{"compound": "In2GaBP4", "space_group": "#25", "system": "at the lattice parameters of In2GaBAs4", "method": "r2SCAN", "mean nearest-neighbor separation [Å]": 2.313, "mean distance between the P site and its first-shell neighbors [Å]": 2.342}
{"compound": "HfTaTi2N4", "space_group": "#65", "system": "at the lattice parameters of HfZrTi2N4", "method": "r2SCAN", "mean nearest-neighbor separation [Å]": 2.200, "average Ta-site bond length (6 nearest neighbors) [Å]": 2.196}
{"compound": "MgBe5S2Te4", "space_group": "#156", "system": "+3% [0001] uniaxial strain, lateral dimensions fixed", "method": "HSE06", "mean nearest-neighbor separation [Å]": 2.335, "shortest Te–neighbor distance in the first coordination shell [Å]": 2.414, "maximum first-shell Te–neighbour separation r_max [Å]": 2.670}
{"compound": "LiNbO3-type MgTiO3", "space_group": "R3c", "system": "+2% uniaxial strain along [11-20], other dimensions held", "method": "r2SCAN", "mean nearest-neighbor separation [Å]": 1.894, "shortest Mg–neighbor distance in the first coordination shell [Å]": 2.059, "maximum first-shell Mg–neighbour separation r_max [Å]": 2.167}